With PET-OMat-S (machine-learned potential), we obtain for Fe3Pt2Mn3 (P-4m2) (remark: not the ground state) a V/N of 12.9 Å³ per atom.
With PBEsol, we obtain for VNbCN (P3m1) a V/N of 9.8 Å³ per atom.